First-principles data

formula, system, theory, remark, result
otherwise adsorbate-free InP(110) surface, "reaction H* + H* → H2(g) (recombinative desorption) at two bonded surface atoms (In-H and P-H), lateral cell area of 1.47 nm²", r²SCAN+rVV10, -, zero-point correction to the activation barrier -0.09 eV; zero-point energy correction to the reaction energy to the separated products -0.11 eV
clean Si(001)-2×1 treated in a periodic cell of four dimers, "neutral S atom on Si's site, lateral cell area of 1.18 nm²", rev-vdW-DF2//r²SCAN+rVV10, r2SCAN+rVV10 missed its lab check; the dopant has lost some of that site's bonds, "E_seg, 9th → 6th layer (negative if favorable) -0.16 eV"